In2SeS (Imm2), sheet, 2 layers / HISS / electron effective mass m* 0.20 m_e